bare α-Al2O3 (0001) substrate, surface Al atom (bonded to 6 O; 0.7 Å below the adsorbate-free surface's top heavy atom) beside reacted SiH3Cl (split into SiH3 (on O) and Cl (on Al)), 0.73 nm⁻² coverage; PBEsol ΔSCF on r2SCAN+rVV10 geometries (remark: its lab check passed, but had no case like this; its calibration, in a metal, may not carry over; other products may be lower); core-level Al 2p3/2 binding energy (from the vacuum level of the adsorbate-free surface, calibrated to one measured line) 78.55 eV